Simulation summary

r²SCAN run on Ru2Si in P-62m (remark: the magnetic order is undecided) finished: total magnetic moment per atom = 0.0 μB per atom
r²SCAN run on Lu4Ni3Si3I in Pmm2 finished: total magnetic moment per atom = 0.0 μB per atom
r²SCAN run on MgSe in Pa-3 finished: total magnetic moment per atom = 0.0 μB per atom
r²SCAN run on Sn2Cl3F5 in C2/c finished: total magnetic moment per atom = 0.0 μB per atom